KCsBrI (space group #160), ε_[0001] = -1%, uniaxial by SCAN+rVV10 → energy relative to the unstrained cell 0.163 meV/atom, uniaxial stress, positive in tension -0.095 GPa